Computed values

| Formula | Space group | Theory | Electron effective mass [m_e] |
|---|---|---|---|
| Mg4Te3S | Pmm2 | r²SCAN+rVV10 | 0.29 |